the Si vacancy on Pd/Si-terminated Fe2P-type Pd2Si(10-10), ideal cut, lowest-energy termination | RPBE (remark: the same calculation in r2SCAN missed its lab check on pure metals' adatoms; the crystal distorts easily, so it may depend on the cell) | diffusion barrier Em along [001] 1.31 eV | Q∥ (E_f + Em) for diffusion parallel to [001], stoichiometric crystal at 300 °C 1.73 eV
RuAl (Pm-3m), vacancy-mediated magnesium diffusion, replacing ruthenium, with a ruthenium-site vacancy as its partner | RPBE on r²SCAN geometries (remark: not checked against measurements; an upper bound; activation energies built on it missed their lab check) | Em (3D) 2.15 eV | energy of the highest solute–vacancy exchange transition state above the lowest-energy solute–vacancy pair 1.51 eV
NiSi (Pnma), vacancy-mediated cobalt diffusion, replacing nickel, paired with a nickel vacancy, b the shortest and c the longest axis | PBEsol on r²SCAN geometries (remark: not checked against measurements; activation energies built on it missed their lab check) | diffusion barrier along [010] 2.62 eV | upper-bound activation energy for migration in three dimensions 2.96 eV | energy of the highest solute–vacancy exchange transition state above the lowest-energy solute–vacancy pair 2.62 eV
TiSi2 (Fddd), vacancy-mediated nickel diffusion, substitutional on the Si site, paired with V_Si, lattice parameters a < b < c | r²SCAN (remark: not checked against measurements; activation energies built on it missed their lab check) | diffusion barrier along [1-10] 0.86 eV | upper-bound activation energy for migration in three dimensions 0.93 eV | energy of the highest solute–vacancy exchange transition state above the lowest-energy solute–vacancy pair 0.68 eV
V_Rh migration along the CsCl-type RhAl Σ3(112)[1-10] STGB | r²SCAN (remark: not checked against measurements) | diffusion barrier along [1-10] 2.97 eV | diffusion barrier along [11-1] 3.64 eV | migration barrier along the easiest direction, referenced to bulk -0.66 eV | migration barrier in the easiest direction minus the bulk's, plus the segregation energy -0.84 eV
Al vacancy on Al-terminated D023 Al3Zr(112), unreconstructed surface, lowest-energy termination | GGA-PBEsol (remark: the same calculation in r2SCAN missed its lab check on pure metals' adatoms) | diffusion barrier Em along [-110] 0.72 eV | Q∥ (E_f + Em) for diffusion parallel to [-110], stoichiometric crystal at 300 °C 1.99 eV
wurtzite AlN (P63mc), W_i diffusion, path: the lowest for long-range travel within one plane, charge +2 | HSE (remark: not checked against measurements) | migration energy ΔEm 2.12 eV | migration volume (positive if pressure raises the barrier) 6.8 Å3
OsSi (Pm-3m), native osmium interstitial | GGA-PBEsol (remark: the same calculation in r2SCAN missed its lab check on diffusion in compounds; a lower path may exist) | migration energy ΔEm 0.72 eV | activation enthalpy of diffusion, ΔHf + ΔHm, at stoichiometry and 300 °C 9.32 eV
V2N (P-31m), vacancy-mediated ruthenium diffusion, replacing vanadium, with a vanadium-site vacancy as its partner | HSE06 on r²SCAN geometries (remark: not checked against measurements; a lower path may be missing; a hybrid on so coarse a k-mesh is unreliable in a metal; activation energies built on it missed their lab check) | migration barrier within the (001) plane 0.60 eV
TiN (Fm-3m), Ru migration by the vacancy mechanism, on Ti's site, paired with a vacancy of Ti | PBEsol on r²SCAN geometries (remark: not checked against measurements; activation energies built on it missed their lab check) | Em (3D) 3.72 eV | energy of the highest solute–vacancy exchange transition state above the lowest-energy solute–vacancy pair 3.24 eV
diffusion of the Si self-interstitial along the (103)[010] symmetric tilt grain boundary in C11b MoSi2 | GGA-PBEsol (remark: not checked against measurements) | diffusion barrier along [010] 0.48 eV | diffusion barrier along [-301] 1.84 eV | migration barrier along the easiest direction, referenced to bulk 0.07 eV | migration barrier in the easiest direction minus the bulk's, plus the segregation energy -0.68 eV
Zr vacancy on Si-terminated C49 ZrSi2(021), unreconstructed | GGA-PBEsol (remark: the same calculation in r2SCAN missed its lab check on pure metals' adatoms; its lowest form is Si vacancy plus Si on Zr's site; a lower path may exist; a lower form of the defect may exist; may not be converged with the cell's size; another, rearranged cut of this plane is lower; this ideal face wouldn't be stable in equilibrium) | diffusion barrier Em along [100] 2.95 eV | Q∥ (E_f + Em) for diffusion parallel to [100], stoichiometric crystal at 300 °C 3.90 eV | energy barrier for migration parallel to [100] from the lowest metastable minimum on the path 2.45 eV | transition-state energy relative to the unreconstructed defect for migration along [100] 2.50 eV
monoclinic HfO2, Sn_i diffusion, path: the lowest for long-range travel along one line, charge 0 | GGA-PBEsol (remark: not checked against measurements) | migration energy ΔEm 2.21 eV | migration volume (positive if pressure raises the barrier) 8.0 Å3 | strain derivative of the migration barrier for biaxial strain in the (001) plane (tensile positive) -187 meV/% | strain coefficient of the migration energy under uniaxial tension along [100] -51 meV/%
TiAl3 (I4/mmm), vacancy-mediated cobalt diffusion, replacing aluminum, with an aluminum-site vacancy as its partner | RPBE on r²SCAN geometries (remark: not checked against measurements; activation energies built on it missed their lab check) | migration barrier within the (001) plane 1.10 eV | upper-bound activation energy for migration in three dimensions 1.58 eV | energy of the highest solute–vacancy exchange transition state above the lowest-energy solute–vacancy pair 1.13 eV
Hf2Si (I4/mcm), substitutional Hf on the Si sublattice paired with a single Si vacancy | r²SCAN (remark: this method missed its lab check on diffusion in compounds; a lower path may exist) | activation energy for migration within the ab plane 5.94 eV | activation energy for diffusion in the basal plane (formation + migration), stoichiometric crystal at 300 °C 11.68 eV
3C-SiC (F-43m), Li migration by the interstitial mechanism, path: the lowest for long-range travel, charge +1 | r²SCAN (remark: not checked against measurements) | migration energy ΔEm 2.02 eV | migration volume (positive if pressure raises the barrier) 1.6 Å3 | strain derivative of the migration barrier for biaxial strain in the (001) plane (tensile positive) -31 meV/% | smallest signed change in migration barrier per unit tensile strain over all orientations, uniaxial stress along [110] -46 meV/% | upper limit over orientations of the slope of hopping barrier versus tensile strain, uniaxial loading along [110] 14 meV/%